Calculated properties

Within r2SCAN+rVV10//rev-vdW-DF2, the reaction Ru(C2H5)Cp(CO)2* → Ru(cyclo[CCHCHCHCH])(C2H5)(CO)2* + H* on Ru(10-15) precovered with 8.9 CO per nm² (A = 1.69 nm²) (remark: the same calculation in rev-vdW-DF2 missed its lab check on clean surfaces' barriers; the barrier may be far too high, as the path may not begin at the reactant's lowest pose; it binds differently on the clean surface) is found to have an energy of the transition state less that on the clean surface, both relative to the gas of 1.66 eV.
Within optB88-vdW//rev-vdW-DF2, the reaction Rh(C2H4)2(acac)* → Rh(C2H4)(acac)* + C2H4* on Rh(111) precovered with 10.2 O per nm² (1.57 nm² cell, acac: acetylacetonate) (remark: the same calculation in rev-vdW-DF2 missed its lab check on clean surfaces' barriers; it binds differently on the clean surface; the clean surface's value is doubtful) is found to have an energy of the transition state less that on the clean surface, both relative to the gas of 1.26 eV.
the reaction Ir(MeCp)(chd)* → Ir(cyclo[C(CH2)CHCHCHCH])(chd)* + H* on Ir(211) precovered with 7.7 O per nm² (1.82 nm² cell, chd: 1,3-cyclohexadiene) was studied in r2SCAN+rVV10//rev-vdW-DF2 (remark: the same calculation in rev-vdW-DF2 missed its lab check on clean surfaces' barriers; it binds differently on the clean surface), where its energy of the transition state less that on the clean surface, both relative to the gas equals 2.00 eV.
the reaction CH3CH2I* → CH2CH2I* + H* on Mo(110) precovered with 8.9 Cl per nm² (1.12 nm² cell) was studied in RPBE//rev-vdW-DF2 (remark: the barrier may be too high, as the path starts above the reactants' lowest state; the layer rearranges into a higher form than its reference, and a lower one may exist; the clean surface's value is doubtful; it binds differently on the clean surface), where its energy of the transition state less that on the clean surface, both relative to the gas equals 3.11 eV.